r2SCAN meta-GGA run on orthorhombic Pt2 Sc7 Se2 (Imm2, no. 44) finished: shear modulus μ = 41.7 GPa, elastic modulus = 108 GPa, transverse contraction ratio = 0.30, crystallographic density Dx = 6.30 g/cm³, B = 88.6 GPa, universal anisotropy factor AU = 0.38
r2SCAN meta-GGA run on orthorhombic Au3 In1 Pd1 (Cmcm, no. 63) finished: shear modulus μ = 29.8 GPa, elastic modulus = 83.5 GPa, transverse contraction ratio = 0.40, crystallographic density Dx = 15.4 g/cm³, B = 141 GPa, universal anisotropy factor AU = 1.7
r2SCAN meta-GGA run on orthorhombic Au1 Cs1 F4 (Immm, no. 71) finished: shear modulus μ = 9.1 GPa, elastic modulus = 24.1 GPa, transverse contraction ratio = 0.32, crystallographic density Dx = 5.95 g/cm³, B = 20.1 GPa, universal anisotropy factor AU = 1.3
r2SCAN meta-GGA run on orthorhombic Ag1 Ca2 Zn1 (Amm2, no. 38) finished: shear modulus μ = 15.3 GPa, elastic modulus = 40.2 GPa, transverse contraction ratio = 0.32, crystallographic density Dx = 3.96 g/cm³, B = 36.0 GPa, universal anisotropy factor AU = 0.58
r2SCAN+rVV10 run on trigonal Hg4 Mg1 S5 (P3m1, no. 156) finished: shear modulus μ = 14.3 GPa, elastic modulus = 39.7 GPa, transverse contraction ratio = 0.39, crystallographic density Dx = 6.56 g/cm³, B = 61.2 GPa, universal anisotropy factor AU = 0.27
r2SCAN meta-GGA run on Zr3NiIr2Ga3 (P-62m) finished: shear modulus μ = 69.0 GPa, elastic modulus = 182 GPa, transverse contraction ratio = 0.32, crystallographic density Dx = 10.3 g/cm³, B = 167 GPa, universal anisotropy factor AU = 1.8
r2SCAN+U run on tetragonal Ni1 O6 Sb1 Sr2 (I4/m, no. 87) finished: shear modulus μ = 70.1 GPa, elastic modulus = 181 GPa, transverse contraction ratio = 0.29, crystallographic density Dx = 6.17 g/cm³, B = 141 GPa, universal anisotropy factor AU = 0.34
r2SCAN meta-GGA run on IrPdZn4 (C2/m) finished: shear modulus μ = 47.9 GPa, elastic modulus = 130 GPa, transverse contraction ratio = 0.36, crystallographic density Dx = 11.2 g/cm³, B = 154 GPa, universal anisotropy factor AU = 1.6
r2SCAN+U run on rhombohedral Ni5 O24 P6 Te1 (R3, no. 146) finished: shear modulus μ = 54.1 GPa, elastic modulus = 140 GPa, transverse contraction ratio = 0.30, crystallographic density Dx = 3.85 g/cm³, B = 116 GPa, universal anisotropy factor AU = 0.04
r2SCAN meta-GGA run on orthorhombic Ga2 Sc1 (Imma, no. 74) finished: shear modulus μ = 55.1 GPa, elastic modulus = 137 GPa, transverse contraction ratio = 0.24, crystallographic density Dx = 5.77 g/cm³, B = 88.3 GPa, universal anisotropy factor AU = 0.31
r2SCAN meta-GGA run on monoclinic C3 Er2 Mo2 (C2/m, no. 12) finished: shear modulus μ = 112 GPa, elastic modulus = 275 GPa, transverse contraction ratio = 0.23, crystallographic density Dx = 9.24 g/cm³, B = 168 GPa, universal anisotropy factor AU = 0.31
r2SCAN meta-GGA run on monoclinic La1 Pt3 Si2 (C2/m, no. 12) finished: shear modulus μ = 50.0 GPa, elastic modulus = 135 GPa, transverse contraction ratio = 0.35, crystallographic density Dx = 11.9 g/cm³, B = 150 GPa, universal anisotropy factor AU = 0.77
r2SCAN+rVV10 run on C5H9NS2 (P-1) finished: shear modulus μ = 5.3 GPa, elastic modulus = 13.7 GPa, transverse contraction ratio = 0.30, crystallographic density Dx = 1.42 g/cm³, B = 10.7 GPa, universal anisotropy factor AU = 2.4
r2SCAN meta-GGA run on orthorhombic Cu1 Mg3 Ni2 (Cmmm, no. 65) finished: shear modulus μ = 34.0 GPa, elastic modulus = 90.7 GPa, transverse contraction ratio = 0.33, crystallographic density Dx = 4.95 g/cm³, B = 90.3 GPa, universal anisotropy factor AU = 8.7
r2SCAN meta-GGA run on tetragonal Pd2 Si2 Sm1 (I4/mmm, no. 139) finished: shear modulus μ = 61.8 GPa, elastic modulus = 161 GPa, transverse contraction ratio = 0.31, crystallographic density Dx = 8.02 g/cm³, B = 138 GPa, universal anisotropy factor AU = 0.27
r2SCAN+rVV10 run on C8H10N14O4 (P-1) finished: shear modulus μ = 8.3 GPa, elastic modulus = 21.6 GPa, transverse contraction ratio = 0.30, crystallographic density Dx = 1.78 g/cm³, B = 16.4 GPa, universal anisotropy factor AU = 4.2